DFT results

TM run on VSe in P6₃/mmc, +0.8% [1-100] uniaxial strain (remark: not the ground state) finished: net spin moment = 1.38 Bohr magnetons per atom